Relaxed structures from a DFT study of the aqueous cleavage of the In-O bond of In(OH)2(H2O)-OGa(OH)2(H2O) (a cluster model of an oxide of In, Ga, Zn or Sn, such as IGZO or ITO) by F⁻; 3 further explicit waters

They can include metastable forms and fragments. Learned potentials proposed many of the starting structures.

The products' complex (1 F, 1 Ga, 14 H, 1 In and 10 O atoms, charge -1, singlet), relaxed in B3LYP-D4 in a continuum of water:
27
pbc="F F F"
O -2.005 -0.139 -2.032
Ga -2.141 -1.471 -0.721
O -2.454 -0.554 0.877
O -3.374 -2.792 -1.117
O -0.454 -2.259 -0.571
In 1.199 1.543 0.107
O -0.763 1.886 -0.992
O -0.165 0.524 1.588
O 1.296 -0.411 -1.083
F 0.826 3.338 1.125
O 2.275 2.396 -1.493
O 2.778 0.869 1.374
O 1.714 -1.273 2.449
H -0.653 2.559 -1.682
H -3.176 0.087 0.8
H -1.055 0.155 1.291
H -4.268 -2.429 -1.2
H -1.212 1.091 -1.442
H 0.331 -0.227 1.995
H 3.586 0.763 0.849
H 2.179 -0.803 -1.004
H 2.666 3.231 -1.194
H -0.314 -2.675 0.292
H 1.901 -1.288 3.399
H -1.615 -0.467 -2.856
H 2.258 -0.508 2.079
H 0.64 -1.147 -0.839

The reactants' complex (1 F, 1 Ga, 14 H, 1 In and 10 O atoms, charge -1, singlet), relaxed in B3LYP-D4 in a continuum of water:
27
pbc="F F F"
O -0.293 1.511 2.81
Ga 0.77 -0.021 2.739
O -0.344 -1.491 2.515
O 1.991 -0.236 4.099
O 1.604 -0.038 1.029
In 0.514 0.289 -0.876
O -1.004 -1.203 -0.048
O 1.328 -1.339 -1.956
O -0.844 1.782 0.212
F -2.949 0.441 -0.545
O 1.676 1.909 -1.506
O -1.174 0.569 -2.432
O -0.537 -1.703 -3.793
H -0.849 -1.363 0.929
H -1.074 -1.509 3.152
H 0.17 2.27 3.194
H 2.348 0.614 4.397
H -1.874 -0.72 -0.128
H 2.168 -1.071 -2.36
H -1.148 -0.239 -3.005
H -1.761 1.418 0.063
H 2.349 1.591 -2.127
H 2.45 0.436 1.015
H -1.047 -2.494 -3.563
H -2.01 0.516 -1.886
H 0.222 -1.672 -3.131
H -0.681 1.755 1.2

An intermediate (1 F, 1 Ga, 14 H, 1 In and 10 O atoms, charge -1, singlet), relaxed in B3LYP-D4 in a continuum of water:
27
pbc="F F F"
O -1.331 1.782 1.854
Ga -1.599 0.015 1.248
O -2.826 0.197 -0.18
O -2.172 -1.167 2.555
O 0.027 -0.534 0.599
In 0.999 0.493 -0.937
O -1.032 0.469 -2.075
O 0.484 2.488 0.114
O 1.661 1.514 -2.628
F 2.916 0.46 -0.027
O 1.394 -1.546 -1.975
O 0.234 -3.022 -0.073
O 2.074 -0.582 2.343
H -1.799 0.38 -1.422
H -3.356 -0.604 -0.306
H -2.151 2.297 1.874
H -3.008 -0.882 2.952
H -1.192 1.283 -2.578
H -0.25 2.334 0.796
H 0.832 -3.46 0.551
H 2.337 -1.717 -2.126
H 1.074 -2.257 -1.352
H 1.216 -0.627 1.84
H 0.147 3.153 -0.506
H 0.106 -2.078 0.291
H 2.646 -0.198 1.645
H 2.571 1.808 -2.474
